Calculated properties

According to DFT-PBEsol, a (001)-oriented ThCr2Si2-type Co2Si2Sm surface (no spin) has a WF of 2.2 eV.
According to DFT-r2SCAN, an isolated Pd impurity in hexagonal Co3Ga (P6_3/mmc) has a solution energy of Pd of -0.24 eV, a solution energy of Pd referenced to its chemical potential at saturation of 0.70 eV and a misfit volume of Pd of 5.6 Å^3.
According to DFT-r2SCAN, tetragonal TaTi2Tl (P4/mmm) has a maximum local magnetic moment of 0.54 Bohr magnetons, a Js of 0.00 T, an absolute value of the spin polarization at EF of 0.00 % and a min(E_non-FM) − EFM of -6 meV per magnetic atom.
At the DFT-r2SCAN level, orthorhombic NiSnY (Pnma) shows a shear modulus of 47 GPa and a Young's modulus E of 122 GPa.